Computed values

## Ho-doped polar orthorhombic Hf0.5Zr0.5O2 (Pca2₁) with Ho on 6.25% of cation sites and charge-compensating vacancies on 1.56% of O sites, fully relaxed, single Hf15Zr15Ho2O63 SQS
r2SCAN+rVV10 results
mean Bader charge of Ho: 2.20 e
mean Bader charge of Hf: 2.73 e
mean Bader charge of Zr: 2.69 e
mean Bader charge of O: -1.36 e